Calculated properties

With r²SCAN, we obtain for Ga4BSb5 in I-4m2 a calculated density of 5.630 g/cm^3, an average nearest-neighbor distance of 2.564 Å, a unit-cell parameter a of 4.201 Å, a lattice constant c of 30.03 Å and an average of the 4 shortest interatomic distances from the Sb site of 2.585 Å.

With r²SCAN, we obtain for TiCu₂ in Fd3̄m, no. 227 a calculated density of 7.178 g/cm^3, an average nearest-neighbor distance of 2.567 Å, a unit-cell parameter a of 6.867 Å and a d_min(Cu–any atom) of 2.428 Å.

With HSE06, we obtain for Sr2AgAs in R-3m a calculated density of 4.219 g/cm^3, an average nearest-neighbor distance of 3.188 Å, a unit-cell parameter a of 4.617 Å, a lattice constant c of 22.90 Å and an average of the 6 shortest interatomic distances from the As site of 3.086 Å.

With r²SCAN, we obtain for ZnAg5 in P4/mmm a calculated density of 10.02 g/cm^3, an average nearest-neighbor distance of 2.821 Å, a unit-cell parameter a of 2.911 Å, a lattice constant c of 11.84 Å and an average of the 12 shortest interatomic distances from the Zn site of 2.800 Å.

With r²SCAN, we obtain for TiNb2Cr in P4/mmm a calculated density of 7.361 g/cm^3, an average nearest-neighbor distance of 2.714 Å, a unit-cell parameter a of 3.109 Å, a lattice constant c of 6.669 Å and an average of the 13 shortest interatomic distances from the Nb site of 2.888 Å.

With HSE06, we obtain for CuAgSiSe₃ in P2₁, no. 4 a calculated density of 5.261 g/cm^3, an average nearest-neighbor distance of 2.351 Å, a unit-cell parameter a of 6.936 Å, a unit cell dimension b of 6.533 Å, a lattice constant c of 6.975 Å and a conventional-cell β of 119.4 deg.

Calculations on V₆Zn₂C in I4/mmm, no. 139 with PBEsol yield a calculated density of 6.676 g/cm^3, an average nearest-neighbor distance of 2.142 Å, a unit-cell parameter a of 5.670 Å, a lattice constant c of 6.939 Å and an average of the 12 shortest interatomic distances from the Zn site of 2.715 Å.

Calculations on LaNbO4 in I41/a with r²SCAN yield a calculated density of 5.782 g/cm^3, an average nearest-neighbor distance of 1.973 Å, a unit-cell parameter a of 5.406 Å, a lattice constant c of 11.62 Å and an average of the 4 shortest interatomic distances from the Nb site of 1.867 Å. When LaNbO4 (monoclinic, C2/c) is measured, the density is 5.906 g/cm³ (powder, X-ray density, XRD unit cell).

Calculations on RuAl₅ in P3̄m1, no. 164 with r²SCAN yield a calculated density of 4.247 g/cm^3, an average nearest-neighbor distance of 2.689 Å, a unit-cell parameter a of 2.848 Å, a lattice constant c of 13.14 Å and an average of the 6 shortest interatomic distances from the Ru site of 2.539 Å.

With r²SCAN, we obtain for ScGe₂TaO₆ in Amm2, no. 38 a calculated density of 5.770 g/cm^3, an average nearest-neighbor distance of 1.917 Å, a unit-cell parameter a of 7.919 Å, a unit cell dimension b of 5.844 Å, a lattice constant c of 5.810 Å and an average of the 3 shortest interatomic distances from the Ge site of 2.013 Å.

With r²SCAN, we obtain for Ba₂La₂Ag₂SeS₅ in Cm, no. 8 a calculated density of 5.126 g/cm^3, an average nearest-neighbor distance of 2.838 Å, a unit-cell parameter a of 18.13 Å, a unit cell dimension b of 4.244 Å, a lattice constant c of 8.745 Å and a conventional-cell β of 104.0 deg.

With HSE06, we obtain for BeHgCdTe₃ in Imm2, no. 44 a calculated density of 6.380 g/cm^3, an average nearest-neighbor distance of 2.665 Å, a unit-cell parameter a of 4.361 Å, a unit cell dimension b of 4.374 Å, a lattice constant c of 19.23 Å and an average of the 4 shortest interatomic distances from the Cd site of 2.811 Å.

Calculations on CdSnGe₂As₄ in I4̄, no. 82 with PBEsol yield a calculated density of 5.328 g/cm^3, an average nearest-neighbor distance of 2.540 Å, a unit-cell parameter a of 6.232 Å, a lattice constant c of 10.85 Å, a mean Cd–neighbor distance (4 nearest neighbors) of 2.684 Å and a mean Sn–neighbor distance (4 nearest neighbors) of 2.694 Å.

Calculations on InGaAl₄As₆ in P3m1, no. 156 with r²SCAN yield a calculated density of 4.325 g/cm^3, an average nearest-neighbor distance of 2.473 Å, a unit-cell parameter a of 4.051 Å, a lattice constant c of 20.05 Å and a mean first-shell distance at the As site of 2.484 Å.

Calculations on PtPbF₆ in R3̄, no. 148 with PBEsol yield a calculated density of 6.556 g/cm^3, an average nearest-neighbor distance of 2.007 Å, a unit-cell parameter a of 5.444 Å, a lattice constant c of 15.29 Å and an average of the 6 shortest interatomic distances from the Pt site of 1.944 Å. When PtPbF6 (BaGeF6 type, R-3m) is measured, the density is 7.98 g/cm³ (powder).

Calculations on Ga₄NAs₂P in P3m1, no. 156 with r²SCAN yield a calculated density of 5.133 g/cm^3, an average nearest-neighbor distance of 2.239 Å, a unit-cell parameter a of 3.777 Å, a lattice constant c of 12.41 Å and a mean first-shell distance at the Ga site of 2.307 Å.

Calculations on AgPdO₂ in Pmmm, no. 47 with r²SCAN yield a calculated density of 7.495 g/cm^3, an average nearest-neighbor distance of 2.049 Å, a unit-cell parameter a of 3.001 Å, a unit cell dimension b of 3.351 Å and a lattice constant c of 5.426 Å.

Calculations on SrMgAuGe₂ in I4̄m2, no. 119 with r²SCAN yield a calculated density of 6.955 g/cm^3, an average nearest-neighbor distance of 2.746 Å and a mean Ge–neighbor distance (5 nearest neighbors) of 2.657 Å.

With PBEsol, we obtain for manganese thiochromite in P1̄, no. 2 a calculated density of 4.345 g/cm^3, an average nearest-neighbor distance of 2.349 Å, a unit-cell parameter a of 3.350 Å, a unit cell dimension b of 5.870 Å, a lattice constant c of 6.455 Å and a mean first-shell distance at the S site of 2.393 Å.

With r²SCAN, we obtain for Sc₃MoRu₄ in P4/mmm, no. 123 a calculated density of 8.308 g/cm^3, an average nearest-neighbor distance of 2.696 Å, a unit-cell parameter a of 3.148 Å, a lattice constant c of 12.80 Å and an average of the 8 shortest interatomic distances from the Mo site of 2.671 Å.

With PBEsol, we obtain for Sn₆PbSi₃ in R3m, no. 160 a calculated density of 5.453 g/cm^3, an average nearest-neighbor distance of 2.676 Å, a unit-cell parameter a of 4.395 Å, a lattice constant c of 54.81 Å and an average of the 4 shortest interatomic distances from the Pb site of 2.794 Å.

Calculations on BeCdGe₂Sb₄ in I4̄, no. 82 with r²SCAN yield a calculated density of 5.513 g/cm^3, an average nearest-neighbor distance of 2.566 Å, a unit-cell parameter a of 6.107 Å, a lattice constant c of 12.17 Å and an average of the 4 shortest interatomic distances from the Sb site of 2.645 Å.

With r²SCAN, we obtain for B3 magnesium selenide (+1.5% biaxial strain parallel to (001)) a calculated density of 3.234 g/cm^3, an average nearest-neighbor distance of 2.583 Å, a d_min(Se–first shell) of 2.583 Å, a maximum distance from Se to its first-shell neighbors of 2.583 Å and a lattice strain Δd/d_0 of the (001) planes of -2.115 %. When unstrained MgSe (cubic) is measured, the density is 4.2 g/cm³.

Calculations on BaCuAs₂ in Cmcm, no. 63 with r²SCAN yield a calculated density of 6.372 g/cm^3, an average nearest-neighbor distance of 2.738 Å, a unit-cell parameter a of 4.711 Å, a unit cell dimension b of 17.05 Å, a lattice constant c of 4.552 Å and an average of the 5 shortest interatomic distances from the Cu site of 2.553 Å.

With r²SCAN, we obtain for SnCd5Se5Te in P3m1 a calculated density of 6.803 g/cm^3, an average nearest-neighbor distance of 2.879 Å, a unit-cell parameter a of 4.110 Å, a lattice constant c of 20.08 Å and a mean first-shell distance at the Cd site of 2.884 Å.

Calculations on Co₂NiSn₄ in R3̄m, no. 166 with r²SCAN yield a calculated density of 8.613 g/cm^3, an average nearest-neighbor distance of 2.561 Å, a unit-cell parameter a of 4.043 Å, a lattice constant c of 26.61 Å and an average of the 8 shortest interatomic distances from the Ni site of 2.612 Å.

Calculations on LaFCl2 in C2/c with PBEsol yield a calculated density of 4.059 g/cm^3, an average nearest-neighbor distance of 2.592 Å, a unit-cell parameter a of 9.120 Å, a unit cell dimension b of 6.155 Å, a lattice constant c of 7.048 Å and a conventional-cell β of 108.9 deg.

With r²SCAN, we obtain for YCo₄Ga in F4̄3m, no. 216 (uniaxial strain ε = -3% along [001]) a calculated density of 7.779 g/cm^3, an average nearest-neighbor distance of 2.564 Å, a d_min(Co–first shell) of 2.436 Å, a maximum distance from Co to its first-shell neighbors of 2.518 Å and an avg. transverse strain ε_T of 1.638 %.

With r²SCAN, we obtain for KCdSbBr₆ in P312, no. 149 a calculated density of 3.865 g/cm^3, an average nearest-neighbor distance of 2.850 Å, a unit-cell parameter a of 7.225 Å, a lattice constant c of 7.152 Å and a mean Br–neighbor distance (2 nearest neighbors) of 2.807 Å.

Calculations on Mo₃Rh₂Cu₃ in P4̄m2, no. 115 with r²SCAN yield a calculated density of 10.36 g/cm^3, an average nearest-neighbor distance of 2.653 Å, a unit-cell parameter a of 3.848 Å, a lattice constant c of 7.410 Å and an average of the 12 shortest interatomic distances from the Rh site of 2.688 Å.

With r²SCAN, we obtain for V₄N₃ in I4/mmm, no. 139 a calculated density of 6.219 g/cm^3, an average nearest-neighbor distance of 2.006 Å, a unit-cell parameter a of 4.061 Å, a lattice constant c of 7.957 Å and a mean first-shell distance at the V site of 2.021 Å.

With r²SCAN, we obtain for Sn₂Si in P3̄m1, no. 164 a calculated density of 4.908 g/cm^3, an average nearest-neighbor distance of 2.653 Å, a unit-cell parameter a of 4.374 Å, a lattice constant c of 10.84 Å and an average of the 4 shortest interatomic distances from the Sn site of 2.746 Å.